Calculated properties

PBEsol run on beta-SiC, sodium interstitial (Na_i), charge +1 finished: sodium–carbon distance for the 4 closest carbon neighbors = 1.99 angstrom, Na–C bond-stretching force constant (4 nearest C neighbours) = 11.8 eV/Å², sodium–silicon distance for the 6 closest silicon neighbors = 2.32 angstrom, Na–Si bond-stretching force constant (6 nearest Si neighbours) = 7.5 eV/Å²